Computed values

formula & system & method & remark & result \\
\hline
clean (2×4)-reconstructed (001) surface of GaP with mixed dimers & neutral Si atom on Ga's site, 2.36 nm² simulation cell & rev-vdW-DF2//r²SCAN+rVV10 & r2SCAN+rVV10 missed its lab check; the reference's carrier lies at the surface, so it depends on that one's depth & segregation energy from the sixth atomic layer to the top atomic layer (negative if favourable) -0.10 eV; segregation energy from the sixth atomic layer to the second atomic layer (a fourfold site next to one cation) (negative if favourable) -0.35 eV; segregation energy from the sixth atomic layer to the second atomic layer (a fourfold site next to two cations) (negative if favourable) -0.32 eV; segregation energy from the sixth atomic layer to the second atomic layer (a threefold site next to one cation) (negative if favourable) -0.11 eV; segregation energy from the sixth atomic layer to the fourth atomic layer (negative if favourable) -0.33 eV \\
clean AlAs(110) & neutral Sn atom on Al's site, 1.36 nm² cell & RPBE//r²SCAN+rVV10 & r2SCAN+rVV10 missed its lab check & segregation energy from the sixth atomic layer to the top atomic layer (negative if favourable) -1.05 eV; segregation energy from the sixth atomic layer to the second atomic layer (negative if favourable) -0.40 eV; segregation energy from the sixth atomic layer to the third atomic layer (negative if favourable) -0.33 eV; segregation energy from the sixth atomic layer to the fourth atomic layer (negative if favourable) -0.23 eV \\
bare InP(110) & neutral Ga atom on In's site, 1.47 nm² simulation cell & RPBE//r²SCAN+rVV10 & r2SCAN+rVV10 missed its lab check & segregation energy from the sixth atomic layer to the top atomic layer (negative if favourable) 0.04 eV; segregation energy from the sixth atomic layer to the second atomic layer (negative if favourable) 0.00 eV; segregation energy from the sixth atomic layer to the third atomic layer (negative if favourable) -0.02 eV; segregation energy from the sixth atomic layer to the fourth atomic layer (negative if favourable) 0.00 eV \\
hydrogen-terminated Si(110) surface & neutral Ga atom on Si's site, computational cell spanning 1.25 nm^2 & RPBE//r²SCAN+rVV10 & r2SCAN+rVV10 missed its lab check & segregation energy from the sixth atomic layer to the top atomic layer (negative if favourable) 0.35 eV; segregation energy from the sixth atomic layer to the second atomic layer (negative if favourable) 0.06 eV; segregation energy from the sixth atomic layer to the third atomic layer (negative if favourable) 0.02 eV; segregation energy from the sixth atomic layer to the fourth atomic layer (negative if favourable) -0.01 eV; segregation energy from the sixth atomic layer to the top atomic layer, with that site's H gone to the gas as ½ H2 (negative if favourable) -0.23 eV \\
Cl-covered Ge(110) & neutral In atom on Ge's site, 1.36 nm² simulation cell & RPBE//r²SCAN+rVV10 & r2SCAN+rVV10 missed its lab check; includes the strain of a crowded layer & segregation energy from the sixth atomic layer to the top atomic layer (negative if favourable) -0.52 eV; segregation energy from the sixth atomic layer to the second atomic layer (negative if favourable) -0.12 eV; segregation energy from the sixth atomic layer to the third atomic layer (negative if favourable) -0.08 eV; segregation energy from the sixth atomic layer to the fourth atomic layer (negative if favourable) -0.06 eV; segregation energy from the sixth atomic layer to the top atomic layer, with that site's Cl gone to the gas as ½ Cl2 (negative if favourable) 0.28 eV \\
clean AlAs(110) & neutral Si atom on As's site, 1.36 nm² cell & HSE06-D3(BJ)//r²SCAN+rVV10 & r2SCAN+rVV10 missed its lab check & segregation energy from the sixth atomic layer to the top atomic layer (negative if favourable) -0.77 eV; segregation energy from the sixth atomic layer to the third atomic layer (negative if favourable) -0.26 eV; segregation energy from the sixth atomic layer to the fourth atomic layer (negative if favourable) -0.05 eV \\
clean (2×4)-reconstructed (001) surface of InP with mixed dimers & neutral Cd atom on In's site, 2.77 nm² simulation cell & rev-vdW-DF2//r²SCAN+rVV10 & r2SCAN+rVV10 missed its lab check & segregation energy from the sixth atomic layer to the top atomic layer (negative if favourable) -0.43 eV; segregation energy from the sixth atomic layer to the second atomic layer (a fourfold site next to one cation) (negative if favourable) -0.17 eV; segregation energy from the sixth atomic layer to the second atomic layer (a fourfold site next to two cations) (negative if favourable) -0.29 eV; segregation energy from the sixth atomic layer to the second atomic layer (a threefold site next to one cation) (negative if favourable) -0.52 eV; segregation energy from the sixth atomic layer to the fourth atomic layer (negative if favourable) -0.19 eV \\